compound, space group, theory, result
Fe1 P1 Pd4 Pt1, "P4/mmm, No. 123", r²SCAN, volume 14.7 Å³ per atom
CaGa, Cmcm, r²SCAN, unscreened plasma energy of free electrons 4.18 eV; least unscreened plasma energy over polarisations 2.35 eV; lowest plasmon 12.49 eV; plasmonic quality −ε1/ε2 at 633 nm 0.36; sunlight absorbed by an opaque piece 41 %; daylight through a 10 nm film 33 %